Simulation summary

Formula  Symmetry  Theory  Surface energy γ [J/m²]
cubic Ba6ThO8(210)  Fm-3m, #225  r2SCAN  0.69
orthorhombic SrAl3(110)  Cmcm, #63  r2SCAN  0.80